formula & case & functional & remark & result \\
\hline
OH-terminated amorphous Al$_2$O$_3$ (7.2 OH nm⁻²) & reaction O-H* + MoCl5 → O-MoCl4* + HCl at a full inhibitor layer of trimethoxy(phenyl)silane (bound by SiPh(OMe)3 + H* → SiC8H11O2* + CH4O; 1.8 per nm²), 1.11 nm² supercell, gas pressure 10 Pa & transition-state theory on HSE06-D3(BJ)//r2SCAN+rVV10 & not checked against measurements; one patch of a glass that a learned potential made; the slab has a lower form; with estimated vibrations & log10 of the net rate per site in s⁻¹, ignoring competing reactions (250 °C) -2.6; log10 of the net rate per site in s⁻¹, ignoring competing reactions (400 °C) -2.3; log10 of the net rate per site in s⁻¹, ignoring competing reactions (550 °C) -2.1 \\
OH-terminated amorphous TiO$_2$ (4.1 OH nm⁻²) & reaction O-[C3H9Si]* + TiCl4 → O-TiCl3* + [C3H9Si]Cl at a full inhibitor layer of (dimethylamino)trimethylsilane (bound by SiMe3(NMe2) + H* → SiC3H9* + C2H7N; 3.4 per nm²), less one molecule per cell,, surface cell area 1.46 nm² & HSE06-D3(BJ)//r2SCAN+rVV10 & not checked against measurements; one patch of a glass that a learned potential made & transition-state energy (relative to the separated reactants) 0.05 eV; activation barrier (from the adsorbed state) 1.27 eV; reaction energy (from the separated reactants to the adsorbed products) -0.38 eV; reaction energy (from the separated reactants to the separated products) -0.18 eV \\
bare (110) face of tungsten & reaction Ta(NMe2)5 → Ta(NMe2)4* + NMe2* (Ta(NMe2)5 = pentakis(dimethylamido)tantalum) at a full inhibitor layer of aniline (bound by aniline → C6H6N* + ½ H2; 2.7 per nm²), less one molecule per cell,, 1.48 nm² supercell, gas pressure 10 Pa & transition-state theory on optB88-vdW//r2SCAN+rVV10 & not checked against measurements; with estimated vibrations & log10 of the rate constant of the reaction from the adsorbed state in s⁻¹ (250 °C) -8.2 \\
a-Si$_3$N$_4$ surface bearing 4.3 NH$_2$ groups and 4.3 NH groups per nm² & reaction N-H* + Ru(tmm)(CO)3 → N-Ru(CO)3(tmm·H)* (Ru(tmm)(CO)3 = tricarbonyl(trimethylenemethane)ruthenium) at a full inhibitor layer of pinacolborane (bound by HBpin + H* → BC6H12O2* + H2; 1.7 per nm²), less one molecule per cell,, surface cell area 1.16 nm² & r2SCAN+rVV10 & not checked against measurements; its edge-sharing tetrahedra may be unusually reactive; one patch of a glass that a learned potential made; the slab has a lower form & transition-state energy (relative to the separated reactants) 0.33 eV; activation barrier (from the adsorbed state) 1.12 eV; shift of the transition-state energy by the inhibitor (inhibited less uninhibited surface, each at its best site) -0.05 eV; reaction energy (from the separated reactants to the adsorbed products) -0.19 eV \\